Computed values

When an O atom (bonded to 1 Ga at 1.83 Å and 2 In at 2.02 to 2.21 Å; 2.8 Å from the defect's centre; 5.1 Å into the amorphous InGaZnO4 from the interface) at an O vacancy (charge +2; 5.2 Å into the amorphous InGaZnO4 from the interface) in a stack of bilayer of a-HfO2 on top of a-InGaZnO4 is calculated with PBEsol ΔSCF on HSE06 geometries (remark: atoms' shifts narrowly missed their lab check; one small model of the interface; includes a wider rearrangement of the stack; atoms move off their sites), the O 1s binding energy shift with respect to the same atom without the defect is 0.82 eV, the O 1s binding-energy shift excluding final-state screening, vs. the same atom with no defect is 0.72 eV and the screening part of the defect-induced O 1s core-level shift (same atom, with vs. without the defect) is 0.10 eV. When a Cl atom (bonded to Si of the surface) of reacted SiCl2 (split into ClSi (on Ni and Si) and Cl (on Si)) on bare NiSi (010) substrate (Pnma axes, b < a, c) (θ = 0.89 nm⁻²) is calculated with RPBE ΔSCF on r2SCAN+rVV10 geometries (remark: its lab check passed, but had no case like this; the thin slab distorts; the surface is metastable, as it has a lower form; other products may be lower), the binding energy E_b of the chlorine 2p3/2 level with respect to the Fermi energy after calibration to one experimental line is 198.61 eV. We ran r2SCAN+rVV10 on polar orthorhombic (Pca21) HfO2 with La on 6.25% of the cation sites and compensating vacancies on 1.56% of the O sites, with the dopants filling adjacent cation planes in turn, normal to the polar phase's c axis (stress-free, Hf30La2O63 cell) (remark: not checked against measurements) and found that its cell length a is 5.253 Å, its b is 5.052 Å and its c lattice parameter is 5.075 Å. We ran DFT (r2SCAN) on a free-standing (101) nanofilm (thickness 0.37 nm) of tetragonal Mo2N (No. 141) (6 atomic planes, both surfaces ending in Mo 0.94 Å above the adjacent Mo/N plane as cut, [1-1-1] transport direction, at 300 K) (remark: not checked against measurements; magnetic here, unlike the bulk, perhaps spuriously) and found that its Sharvin conductance per width G_Sh/W at a Fermi-level offset of -0.2 eV is 4.54 G₀/nm, its Sharvin conductance per width G_Sh/W at a Fermi-level offset of -0.1 eV is 4.47 G₀/nm, its Sharvin conductance per width G_Sh/W at a Fermi-level offset of +0.1 eV is 3.52 G₀/nm and its Sharvin conductance per width G_Sh/W at a Fermi-level offset of +0.2 eV is 2.95 G₀/nm. When substitutionally doped 2H-MoTe2 (P63/mmc, Ta on Mo, site fraction 12.5%, N_Ta = 1.6×10²¹ cm⁻³) (layered bulk, neutral dopants in a periodic supercell, undoped r2SCAN+rVV10 lattice parameters, without SOC) is calculated with HSE06 on r2SCAN+rVV10 geometries (remark: not checked against measurements), the doping-induced valence band edge shift (aligned at the host cores) is 0.182 eV, the unfolded weight at the valence band edge E_v is 90 %, the percentage contribution of tantalum to the valence band maximum (VBM) is 7.7 %, the valence band edge spin splitting (minority minus majority) is 0.085 eV, the doping-induced conduction band edge shift (aligned at the host cores) is 0.091 eV and the CBM spectral weight is 93 %. When a two-atom system of uncharged Si and In in free space (lowest state identified, spin-unrestricted SCF) is calculated with scalar-relativistic r2SCAN, the N_α − N_β at R = 0.6 Å is 1, the N_α − N_β at R = 0.7 Å is 1, the N_α − N_β at R = 0.8 Å is 1, the N_α − N_β at R = 0.9 Å is 1, the N_α − N_β at R = 1 Å is 1 and the N_α − N_β at R = 1.1 Å is 1. When wz-Al0.75Sc0.25N with O impurities on 6.25% of anion lattice sites, compensated by vacancies on 2.08% of cation lattice sites (fully relaxed, one Al35Sc12N45O3 SQS, uniform switching through the layered hexagonal (P6_3/mmc) structure) is calculated with r2SCAN+rVV10, the transition-state cell volume normalized per cation site is 21.34 Å³, the transition-state c/a ratio is 1.287 and the computed energy gap (at the transition state) is 2.54 eV. We ran r2SCAN+rVV10//rev-vdW-DF2 on the reaction Ti(CH3CH(CH3)O)2N* → Ti(CH3CH(CH3)O)2* + N* on N/Ti-terminated TiN(100) (remark: the same calculation in rev-vdW-DF2 missed its lab check) and found that its barrier height from the adsorbed reactant to the transition state is 2.90 eV. We ran RPBE on r2SCAN geometries on vacancy-mediated migration of Si in hexagonal Ti2AlC (No. 194) (substitutional on the Al site, paired with V_Al) (remark: not checked against measurements; activation energies built on it missed their lab check) and found that its migration energy in the (001) plane is 0.86 eV and its highest saddle-point energy for solute jumps, relative to the most stable solute–vacancy pair is 0.69 eV. When the reaction N-H* + SiMe3(NMe2) → N-SiMe3* + HNMe2 (SiMe3(NMe2) = (dimethylamino)trimethylsilane) on amino-functionalized HfO2(001) (monoclinic phase, μ-NH2 coverage 3.8/nm², μ-OH coverage 3.8/nm²) (1.06 nm² supercell) is calculated with rev-vdW-DF2//r2SCAN+rVV10 (remark: r2SCAN+rVV10 missed its lab check on barriers; a lower path may exist; the slab has a lower form), the activation barrier from the adsorbed state is 1.49 eV and the energy of the transition state with respect to the separated reactants is 0.89 eV. We ran HSE06 (partly with r2SCAN force constants) + T-matrix and Boltzmann transport on a Pb(C) center in 3C-SiC (neutral point defects, number density 1·10²⁰ cm⁻³) (remark: the same calculation in r2SCAN missed its lab check) and found that its avg. phonon-defect relaxation rate 1/τ_def (f = 2 THz) is 10 ns⁻¹, its avg. phonon-defect relaxation rate 1/τ_def (f = 3 THz) is 1200 ns⁻¹, its avg. phonon-defect relaxation rate 1/τ_def (f = 4 THz) is 110 ns⁻¹, its avg. phonon-defect relaxation rate 1/τ_def (f = 6 THz) is 51 ns⁻¹, its avg. phonon-defect relaxation rate 1/τ_def (f = 8 THz) is 130 ns⁻¹ and its avg. phonon-defect relaxation rate 1/τ_def (f = 12 THz) is 130 ns⁻¹. When the reaction SiCH3* + H* → CH4* + Si* on Si-terminated tetragonal MoSi2(112) is calculated with rev-vdW-DF2 (remark: the surface itself rearranges), the length of the breaking C-Si bond in the transition state is 2.32 Å, the length of the forming C-H bond in the transition state is 1.40 Å, the magnitude of the TS imaginary frequency with the slab atoms held fixed is 1376 1/cm, the net Bader charge of the adsorbate at the transition state is -0.08 e and the ΔE_ZPE‡ for the forward reaction is -0.09 eV. We ran ωB97M-V//ωB97X-D3(BJ) on the gas-phase DEA channel Si(SiCl3)Cl2 + e⁻ → SiCl2 + SiCl3⁻ (remark: not checked against measurements) and found that its thermochemical threshold at 0 K is -1.61 eV. When H2 on O-precovered Mo(321) (10.8 O/nm²) (surface cell area 1.11 nm²) is calculated with RPBE//rev-vdW-DF2 (remark: the same calculation in rev-vdW-DF2 missed its lab check on clean surfaces), the E_ads (negative if bound) is -0.23 eV. When polar orthorhombic (Pca21) HfO2 with Ba on 3.12% of the cation sites and compensating vacancies on 1.56% of the O sites ((111) film at -1% biaxial strain, one quasi-random Hf31BaO63 cell, uniform polarization reversal with oxygen crossing the cation planes, through Pbcm) is calculated with r2SCAN+rVV10, the mean anion displacement relative to the cations is 0.648 Å and the path-averaged Z* per anion is -2.05 e. We ran DFT (r2SCAN) on cubic Al (No. 225) ([100] tensile test at a constant confining pressure of 8 GPa, other stresses relaxed, stress and strain measured from the hydrostatically compressed state) (remark: past the first instability in r2SCAN) and found that its transverse strain ε_⊥ orthogonal to [010] and the load under an applied tensile strain of 32.5% is -4.9 %, its transverse strain ε_⊥ orthogonal to [010] and the load under an applied tensile strain of 35% is -5.1 %, its transverse strain ε_⊥ orthogonal to [010] and the load under an applied tensile strain of 37.5% is -5.3 %, its transverse strain ε_⊥ orthogonal to [010] and the load under an applied tensile strain of 40% is -5.4 % and its transverse strain ε_⊥ orthogonal to [010] and the load under an applied tensile strain of 42.5% is -5.6 %. We ran r2SCAN+rVV10 on the etch step (*O)2TiF2 + HCl(g) → (*O)TiClF2 + *OH (HCl breaking the Ti-O back bond; once the site has reacted with 1 HF; Ti in place of the reacting Si atom; the site also has a dative bond to *OH) on hydroxylated (101) face of α-cristobalite (SiO2) bearing 4.9 Q³ silanols per nm² (1.63 nm² surface cell) and found that its equilibrium length of the product's new Ti-Cl bond is 2.24 Å and its equilibrium length of the product's new O-H bond is 0.97 Å. When the reaction TiCpCl* → Ti(Cp)* + Cl* on Si-terminated TiSi(210) (axes b < c < a) is calculated with optB88-vdW//rev-vdW-DF2 (remark: the same calculation in rev-vdW-DF2 missed its lab check; the top lies below the separated reactants or products), the barrier height from the adsorbed reactant to the transition state is 0.93 eV. When the reaction BH3(g) + Cl* → BH2* + HCl(g) (exchange with a surface group; the two bonds swap partners) at a surface Ge atom next to Si on chlorine-terminated Si(001)-2×1 surface (2.36 nm² supercell) is calculated with r2SCAN+rVV10 (remark: its k-points omit Γ, so the gap may be too wide), the position of the reacted slab's lowest empty electronic state relative to E_vac after release of any product gas is -4.45 eV. When RuCl2(CO)* dissociation to RuCl2* + CO* on RuAl(100)-Al is calculated with rev-vdW-DF2 (remark: this method missed its lab check; the saddle has no imaginary mode on a rigid slab), the barrier height from the adsorbed reactant to the transition state is 2.07 eV. We ran PBEsol (partly with r2SCAN force constants) + T-matrix and Boltzmann transport on a B(Ga) center in rhombohedral ZnInGaO4 (No. 160) (ordered supercell, charge state 0, 1E+20 defects/cc, isotropic average) (remark: the same calculation in r2SCAN missed its lab check; the real, disordered material conducts heat much less well) and found that its thermal conductivity (lattice part, 200 K) is 31.1 W m-1 K-1, its thermal conductivity (lattice part, 400 K) is 14.1 W m-1 K-1 and its thermal conductivity (lattice part, 600 K) is 9.13 W m-1 K-1. When one impact of a neutral 15 eV He atom on clean W(100) (incident at 90° to the surface plane, undeflected path 1.19 and 1.11 Å from W atoms at the top and 1.5 Å below it, respectively, target temperature 0 K, depth increasing inward from the highest host atom) is calculated with r2SCAN molecular dynamics (remark: one trajectory, not a mean), the slab kinetic energy at 0.5 fs is 0.00 eV, the slab kinetic energy at 2.9 fs is 0.00 eV, the slab kinetic energy at 5.3 fs is 0.00 eV, the slab kinetic energy at 7.8 fs is 0.00 eV, the slab kinetic energy at 10.4 fs is 0.01 eV and the slab kinetic energy at 13.5 fs is 0.11 eV. We ran binary-encounter-Bethe (BEB) theory on Hartree-Fock orbitals with an ωB97M-V threshold on gaseous SiHCl3 (name: trichlorosilane (TCS)) (remark: not checked against measurements) and found that its total electron ionization cross section at 12 eV is 0.0144 Å², its total electron ionization cross section at 15 eV is 0.960 Å², its total electron ionization cross section at 20 eV is 3.84 Å², its total electron ionization cross section at 30 eV is 7.92 Å², its total electron ionization cross section at 50 eV is 11.2 Å² and its total electron ionization cross section at 70 eV is 11.8 Å². We ran ωB97M-V/SMD//B3LYP-D4 on Si–O bond cleavage in Si(OH)3-OSi(OH)3 (SiO2 cluster model) by HF2⁻ and NH4⁺ in aqueous solution (associative mechanism, 3 additional explicit waters, preformed etchant complex at 1 mol/L) (remark: this method missed its lab check; in ωB97M-V/SMD it lies below a neighboring minimum, so is no barrier from that side) and found that its ΔG‡ of TS2 (2 H transfers) measured from the separated reactants at 25 °C is 33.5 kJ/mol.